Simulation summary

We ran r2SCAN + harmonic transition-state theory on dangling bond on a silicon atom with two Si and one O nearest neighbors, in the vicinity of the Al2O3/Si(001) interface (0.6 Å into the Si from interface 1, the upper (001) face of Si against Al2O3, total charge 0, reaction: Si-H → bare Si + H in a nearby bond) (remark: one path at one site in one model; more than one step, with one saddle converged; only H's modes are counted; no tunnelling; the same calculation in HSE06 missed its lab check) and found that its KIE (kH/kD) of the forward reaction at 125 °C is 1.9, its KIE (kH/kD) of the forward reaction at 400 °C is 1.6, its reverse-rate isotope ratio, H over D, at T = 125 °C is 1.8 and its reverse-rate isotope ratio, H over D, at T = 400 °C is 1.5.
When the dissociation of adsorbed AlH(N(CH3)3) into adsorbed AlH and adsorbed N(CH3)3 on Al-terminated Al3Ti(110) is calculated with r2SCAN+rVV10//rev-vdW-DF2 (remark: the same calculation in rev-vdW-DF2 missed its lab check), the activation barrier relative to the adsorbed reactant is 0.65 eV.